Calculations on Bi substituting for Sn in Ba3Sn2O7 in I4/mmm (1 in 4) with PBEsol yield a theoretical gap between filled and empty levels of 0.000 eV. With PBEsol, we obtain for Li4Tl2Al2Se5S3 in P1 a volume of 23.6 Å³/atom. Calculations on As substituting for Cd (AsCd) in tetragonal cadmium indate in I4₁/amd (substitution level 1/4) with r2SCAN+rVV10 yield a substitution energy of 2.68 eV. Calculations on the neutral N interstitial (Nᵢ) in orthorhombic vanadium monoboride in Pnma (32-atom simulation cell) with HSE06 yield a density of states within about 0.4 eV of the Fermi level of 0.247 states/eV per atom. Calculations on rhombohedral ordered AlP₀.₂Sb₀.₈ (112̄0) in R3m (film thickness 4.3 Å) with HISS yield an electron affinity of 3.56 eV. Calculations on cubic InCu₂Ce (110) in Fm3̄m (film thickness 4.7 Å) with PBEsol (remark: doubtful) yield a density of states within about 0.2 eV of the Fermi level of 2.851 states/eV per atom. Calculations on Tc2PdPtO8 in P-1 with AM05 yield a density of states within about 0.4 eV of the Fermi level of 0.587 states/eV per atom. With PBEsol, we obtain for trigonal ordered Ga₀.₅Al₀.₅P₀.₅As₀.₅ (112̄0) in P3m1 (film thickness 5.9 Å) an electron affinity of 4.67 eV. Calculations on triclinic ordered KInI₂.₅Br₀.₅ in P1 with PET-OMAD-S+D3(BJ) (machine-learned potential) yield a transverse speed of sound in a polycrystal of 0.993 km/s and an elastic Debye temperature of 98.97 K. Calculations on Ga2SeS in Cm with HSE06+D3 yield a theoretical band gap of 2.45 eV. With SOGGA, we obtain for a (100) film of SnInZn₂Ba (~9 Å thick, indexed on the ordered crystal's axes, outermost In replaced by Ga) a density of states within about 0.2 eV of the Fermi level of 0.379 states/eV per atom. Calculations on CrMn2Ga in P4/mmm with vdW-DF2 (remark: doubtful) yield a theoretical band gap of 0.00 eV. With HSE06, we obtain for BaSnO2 in Pmmn a mean distance to the nearest neighbour of 2.147 Å, a lattice constant b of 6.394 Å, a lattice constant c of 7.718 Å and a mean distance from Ba to its 6 nearest neighbours of 2.709 Å. Calculations on rhombohedral Al₈Pt₆Si in R3̄ with r2SCAN yield a bulk modulus of 173 GPa. With HSE06+D3(BJ), we obtain for a sheet of monoclinic ordered GaSe₀.₇₅S₀.₂₅ in C2/m (N = 3 layers) a theoretical smallest direct gap of 2.318 eV. With r2SCAN, we obtain for tetragonal V₅Sb₄ in I4/m a volume of 18.6 Å³/atom.